At the r²SCAN level, Ni3PdP2 [P-62m] shows an enthalpy of formation of -0.5 eV atom⁻¹.